{"formula": "TaWMo₂C₄", "sg": "P3m1", "xc": "GGA-PBEsol", "density of states within about 0.4 eV of the Fermi level [states/eV per atom]": 0.343}
{"formula": "BaLaCuO₄", "sg": "I4mm", "case": "neutral vacancy on the oxygen sublattice (next to 1 Cu and 1 La), 35-site supercell", "xc": "GGA-PBEsol", "density of states within about 0.4 eV of the Fermi level [states/eV per atom]": 0.291}
{"formula": "La2PtCuGe4", "sg": "C2", "case": "Zr substituting for La (next to 4 Cu, 10 Ge and 1 Pt), 1 in 8", "xc": "r2SCAN+SOC", "density of states within about 0.4 eV of the Fermi level [states/eV per atom]": 0.329}
{"formula": "HfTaSn₂S₈", "sg": "C2/m", "case": "substitutional bismuth impurity at the tin site, 1 in every 4 substituted", "xc": "r2SCAN+SOC", "density of states within about 0.4 eV of the Fermi level [states/eV per atom]": 0.299}